| Formula | Space group | Case | Functional | Remark | Result |
|---|---|---|---|---|---|
| BaHCl | - | (100)-oriented film, about 9 Å thick, with Pb for the outermost Ba | DFT (PBE) | - | IP 4.95 eV |
| LiZnP | - | (110)-oriented film, about 14 Å thick, with In for the outermost Li | DFT (PBE) | - | mean nearest-neighbour distance 2.492 Å; thickness d from the bottommost to the topmost atom 14.25 Å; nearest-neighbor distance between a substituted site and the rest of the film 2.891 Å |
| monoclinic RuIr<sub>3</sub>O<sub>8</sub> | C2/m, No. 12 | nitrogen incorporated on the oxygen sublattice (N<sub>O</sub>) (site 3 of 3), 6.25% N | DFT (r2SCAN) | - | D(E) averaged from about 0.4 eV below to about 0.4 eV above E<sub>F</sub> 0.441 states/eV per atom |
| WZ AlAs | - | (11-20) slab, 16.0 Å film | WC | doubtful: it includes the strain energy of another functional's geometry | surface energy per unit area 0.77 J m⁻² |
| hexagonal Ti<sub>3</sub>Ag | P6<sub>3</sub>/mmc, No. 194 | (0001) slab, 9.6 Å film | DFT (PBEsol) | - | mean nearest-neighbour distance 2.802 Å; separation of the film's two opposite outermost atomic planes 7.107 Å; smallest interatomic separation 2.774 Å |
| tetragonal CsPbBr<sub>3</sub> | I4/mcm, No. 140 | (100) slab, 8.3 Å film | HSE06@PBE | - | calculated band-gap energy 3.38 eV |
| GeSi2 | P1 | Al substituting for Ge (next to 1 Ge and 3 Si), 1 in 8 | DFT (r2SCAN) | doubtful: it includes the strain energy of another functional's geometry | substitution energy E<sub>sub</sub> 0.70 eV |
| half-Heusler TiPtGe | F-43m, No. 216 | neutral native titanium interstitial (Ti<sub>i</sub>), 48-atom cell | DFT (r2SCAN) | doubtful: the moment doesn't fit the electron count, so bands are partly filled on this k-mesh | M<sub>tot</sub> per cell 2.286 Bohr magnetons; largest local spin magnetic moment μ<sub>spin</sub> 1.077 Bohr magnetons |
| trigonal In<sub>2</sub>AlPAs<sub>2</sub> | P3m1, No. 156 | - | MACE-MPA-0 (machine-learned potential) | - | frequency of the lowest Γ-point optical mode (negative values denote imaginary frequencies) 49.89 1/cm |
| trigonal In<sub>2</sub>GaP<sub>3</sub> | P3m1, No. 156 | neutral vacant indium site (Va<sub>In</sub>) (site 2 of 2), 24-atom cell, from the pure elements | PBE+D3(BJ) | doubtful: it includes the strain energy of another functional's geometry | E<sub>form</sub> 3.55 eV |
| Ti<sub>2</sub>Sn<sub>2</sub>Te<sub>3</sub>SSe<sub>4</sub> | - | atomically thin sheet | DFT (PBE) | doubtful: the cells may differ in a second way, such as a distortion that only some of them made, so their differences needn't come from the stated change | mean nearest-neighbour distance 2.614 Å; thickness d from the bottommost to the topmost atom 3.521 Å; lattice parameter a 7.324 Å; b 14.43 Å; mean bond length at the S site for 2-fold coordination 2.346 Å; mean bond length at the Te site for 2-fold coordination 2.910 Å |
| trigonal HfPt<sub>2</sub>Se<sub>3</sub>Te<sub>3</sub> | P3m1, No. 156 | - | PBE+D3(BJ) | doubtful: the average over energy may be far from the value at the Fermi level itself, and can even change the other way | D(E) averaged from about 0.4 eV below to about 0.4 eV above E<sub>F</sub> 0.273 states/eV per atom |
| Li2PdH4 | I4/mmm | (101) surface, 7.4 Å film | DFT (PBEsol) | - | conduction band minimum below the vacuum level 3.72 eV |
| orthorhombic ordered Ta<sub>0.5</sub>Nb<sub>0.5</sub> | Cmmm, No. 65 | (010) slab, 13.9 Å film | DFT (PBEsol) | - | D(E) averaged from about 0.2 eV below to about 0.2 eV above E<sub>F</sub> 1.298 states/eV per atom |
| FeB-type HfSi | Pnma, No. 62 | (100) slab, 3.4 Å film | rev-vdW-DF2 | - | work function Φ 3.49 eV |
| ordered Sb<sub>2</sub>S<sub>1.5</sub>Te<sub>1.5</sub> | - | neutral vacant tellurium site (Va<sub>Te</sub>) (site 2 of 3) in a sheet, 20-atom cell | DFT (r2SCAN) | doubtful | conduction band minimum below the vacuum level 4.43 eV |
| yuanjiangite (AuSn) | - | neutral vacant gold site (Va<sub>Au</sub>), 32-atom cell, Au-rich | TPSS | doubtful: it includes the strain energy of another functional's geometry | E<sub>form</sub> 0.36 eV |
| rhombohedral InAlPAs | R3m, No. 160 | (11-20) slab, 10.3 Å film | DFT (PBEsol) | doubtful: it includes the strain energy of another functional's geometry | surface energy per unit area 0.64 J m⁻² |
| rhombohedral TiSn<sub>3</sub>O<sub>8</sub> | R-3, No. 148 | - | DFT (PBE) | doubtful: the cell and its end members may not have kept one structure | mixing enthalpy with respect to Pa-3 SnO<sub>2</sub> and Pa-3 TiO<sub>2</sub> 5.627 meV atom⁻¹ |
| triclinic InGa<sub>5</sub>N<sub>6</sub> | P1, No. 1 | neutral vacant gallium site (Va<sub>Ga</sub>) (site 4 of 5), 24-atom cell | DFT-LDA | doubtful: the moment doesn't fit the electron count, so bands are partly filled on this k-mesh | M<sub>tot</sub> per cell 2.887 Bohr magnetons; largest local spin magnetic moment μ<sub>spin</sub> 0.736 Bohr magnetons |
| monoclinic Ga<sub>2</sub>Al<sub>2</sub>As<sub>3</sub>Bi | Pm, No. 6 | phosphorus incorporated on the arsenic sublattice (P<sub>As</sub>) (site 2 of 3), 1 in 12 | DFT (PBEsol) | - | calculated HOMO-LUMO gap 0.000 eV |
| monoclinic ordered InP<sub>0.5</sub>As<sub>0.5</sub> | Cm, No. 8 | - | PET-OMat-S (machine-learned potential) | - | atomic volume 28.0 Å³/atom |
| GeSb2Se4 | R3m | sheet, 2 layers | rev-vdW-DF2 | doubtful | work function Φ 5.80 eV |
| GaAlN2 | Pmn21 | (100) surface, 6.3 Å film | HSE06@PBE | - | conduction band minimum below the vacuum level 3.16 eV |